Calculations on monoclinic Ba4PtIn (space group P2_1/m, #11) with r2SCAN meta-GGA yield a 5p orbital population per Ba atom (occupied states) of 6.0, an EF-referenced center of mass of the occupied Ba 5p partial DOS of -14.38 eV, a 5d orbital population per Pt atom (occupied states) of 9.5, an EF-referenced center of mass of the occupied Pt 5d partial DOS of -2.93 eV, a 5s orbital population per In atom (occupied states) of 1.7 and an EF-referenced center of mass of the occupied In 5s partial DOS of -4.90 eV. With r2SCAN meta-GGA, we obtain for monoclinic KYSiS4 (space group P2_1, #4) an electron effective mass m* of 1.50 m_e. With r²SCAN+rVV10, we obtain for monoclinic CuSnGeTe3 (space group P2_1/m, #11) a shortest Cu–Cu distance of 2.46 Å, a closest Cu–Te contact distance of 2.56 Å, a closest Ge–Te contact distance of 2.91 Å and a closest Sn–Te contact distance of 2.99 Å. With r2SCAN meta-GGA, we obtain for cubic Ti6In2CO (space group Fm-3m, #225) a CIELAB lightness L* of 78, a CIELAB a* of -1, a CIE b* of -2 and a C* of 2. With r2SCAN meta-GGA, we obtain for tetragonal Ti3In2Al (space group P4/mmm, #123) an Im ε_inter at ħω = 3 eV of 12 and an Im ε_inter at ħω = 5 eV of 14. With r2SCAN meta-GGA, we obtain for orthorhombic Pd2Al (space group Pnma, #62) a Re(ε) at 633 nm of -9.5 and an imaginary part of the dielectric constant at a wavelength of 633 nm of 17. With r²SCAN+rVV10, we obtain for monoclinic Hf2VSe6 (space group C2/m, #12) a magnetic moment of 0.1 μB per atom. With r2SCAN meta-GGA, we obtain for Na2Li5Sn4 (space group R-3m) a C11 of 42.9 GPa, a C12 of 26.3 GPa, a C13 of 6.1 GPa, a C33 of 61.4 GPa, a C44 of 12.2 GPa and a C14 of 4.4 GPa. Calculations on tetragonal BaRhGe3 (space group I4mm, #107) with r2SCAN meta-GGA yield a Ba-5d N(EF) per eV per Ba atom of 0.25, a Rh-4d N(EF) per eV per Rh atom of 0.44, a Ge-4s N(EF) per eV per Ge atom of 0.043 and a Ge-4p N(EF) per eV per Ge atom of 0.28. With r2SCAN meta-GGA, we obtain for orthorhombic Nb12IrIn3 (space group Pmmm, #47) an E_form of -0.2 eV/atom. With r2SCAN meta-GGA, we obtain for tetragonal Ru2TiGa (space group P4/mmm, #123) a volume of 14 A^3/atom. With r2SCAN meta-GGA, we obtain for orthorhombic Sc2HfPt3 (space group Immm, #71) an absorption cross section per particle volume (C_abs/V) for a small sphere immersed in water, 400 to 700 nm of 18 μm²/μm³ and an absorption cross section per particle volume (C_abs/V) for a small sphere immersed in water, 700 to 1350 nm of 5.1 μm²/μm³. Calculations on tetragonal Rh2PdSb (space group I4/mmm, #139) with r2SCAN meta-GGA yield an absorption cross section per particle volume (C_abs/V) for a small sphere immersed in water, 400 to 700 nm of 17 μm²/μm³ and an absorption cross section per particle volume (C_abs/V) for a small sphere immersed in water, 700 to 1350 nm of 4.3 μm²/μm³. With r2SCAN meta-GGA, we obtain for rhombohedral Ta4Nb2Fe7 (space group R-3m, #166) a magnetic moment of 0.0 μB per atom. With r2SCAN meta-GGA, we obtain for rhombohedral YScO2 (space group R-3m, #166) a K0 of 123 GPa. With r²SCAN+rVV10, we obtain for monoclinic K3AcAs2S8 (space group C2/c, #15) an average QTAIM charge of K of 0.85 e, an average QTAIM charge of Ac of 2.10 e, an average QTAIM charge of As of 1.19 e and an average QTAIM charge of S of -0.88 e.